Compound & Space group & Functional & Remark & Mixing energy relative to Li$_{2}$AgBi and Li$_{2}$AgSb in the F-43m structure [meV per atom] \\
\hline
Li8Ag4Bi3Sb & P-43m & AM05 & doubtful: it includes the strain energy of another functional's geometry & 1.645 \\